Computed values

Task: estimate the GGA-PBEsol result for CsInZrF6 in C2, monoclinic (remark: doubtful).
Answer: lattice constant c 5.764 Å

Task: estimate the rSCAN result for NbMn4In in F-43m, cubic.
Answer: density of states within about 0.2 eV of the Fermi level 0.669 states/eV per atom, spin polarisation near the Fermi level 0.56 % and largest spin moment on one atom 3.778 μB

Task: estimate the r²SCAN result for Sc2ZrPdPt2 in C2/c, monoclinic (biaxial ε_∥ = -1%, (001) plane).
Answer: density of states within about 0.4 eV of the Fermi level 0.491 states/eV per atom, energy relative to the unstrained cell 2.917 meV/atom and mean in-plane stress, positive in tension -2.503 GPa

Task: estimate the MACE-MPA-0 (machine-learned potential) result for MgZnSb2O7 in C2, monoclinic.
Answer: formation energy -1.71 eV/atom

Task: estimate the rev-vdW-DF2 result for CaSeS in Cmcm, orthorhombic.
Answer: lowest optical phonon at the zone centre (negative if imaginary) -43.96 cm⁻¹

Q: What does GW (G₀W₀@r2SCAN) give for NaLiAu2F8 in C2/m, monoclinic (biaxial ε_∥ = +2.4%, (001) plane)?
A: The calculated band gap is 6.72 eV.

Task: estimate the HSE result for HgZn4STe4 in R3m, rhombohedral (uniaxial strain ∥ [1-100]: -0.5%).
Answer: volume 28.3 Å³/atom

Task: estimate the r²SCAN result for CuCNS in P63mc, hexagonal (under +5.4% shear between [0001] and [1-100]).
Answer: static dielectric constant 5.3